Calculated properties

crystal & space group & functional & computed lowest direct band-gap energy E_dir [eV] \\
\hline
ordered Mo0.75W0.25S3 & P1 & RS-DDH+SOC & 1.556 \\
Pb2SnGeP4 & I-4 & SCAN0 & 1.207 \\